Q: What does HSE06+D3(BJ) give for SiS2 (space group P21/c) (remark: doubtful: it includes the strain energy of another functional's geometry)?
A: The enthalpy of formation is -0.84 eV per atom.
Experimentally, SiS2 (Ibam) has a formation enthalpy of -0.8658 eV/atom (298 K).